{"formula": "an O vacancy near the interface of amorphous ZrO2 on amorphous Al2O3", "case": "1.9 Å into the amorphous Al2O3 from interface 1, at a site bonded to 3 Al", "xc": "HSE06", "remark": "one site in one model; one charge is only metastable; the glass itself may hold the carrier; includes a wider rearrangement of the stack; not converged with the cell's size; a lower structure may be missing; this method missed its lab check; includes rebonding", "vertical level above valence band of amorphous ZrO2 (charge +1 to +2) [eV]": 0.89, "relaxation energy after the vertical transition (charge +1 to +2) [eV]": 5.12, "mass-weighted displacement ΔQ between the charge states (+2/+1) [amu^½ Å]": 22.4}
{"formula": "O vacancy near the amorphous ZrO2/amorphous SiO2 interface", "case": "4.7 Å into the amorphous ZrO2 from interface 2, at a site bonded to 2 Zr", "xc": "HSE06", "remark": "one site in one model; a metastable level; the glass itself may hold the carrier; this method missed its lab check", "vertical level above valence band of amorphous ZrO2 (charge +1 to 0) [eV]": 5.14, "relaxation energy after the vertical transition (charge +1 to 0) [eV]": 0.85, "vertical level above valence band of amorphous ZrO2 (charge 0 to +1) [eV]": 3.10, "relaxation energy after the vertical transition (charge 0 to +1) [eV]": 1.19, "mass-weighted displacement ΔQ between the charge states (+1/0) [amu^½ Å]": 7.2}